Calculated properties

NaInSe2 (R-3m) was studied in PBE, where its calculated energy band gap equals 0.98 eV.
Within r2SCAN, InAuLa (Pnma) is found to have a ρ of 9.73 g/cm3, a signed distance to the hull of all other phases (positive above) of 33 meV per atom, a crystal binding energy relative to isolated atoms of 4.08 eV atom⁻¹ and a D(EF) of 0.77 per eV per atom.
Within PBE, FeVB8 (P2/m) is found to have a ρ of 4.29 g/cm3, a signed distance to the hull of all other phases (positive above) of 46 meV per atom, a crystal binding energy relative to isolated atoms of 6.30 eV atom⁻¹ and a D(EF) of 0.30 per eV per atom.
MoCu3O6 (P-1) was studied in r2SCAN, where its calculated energy band gap equals 0.00 eV.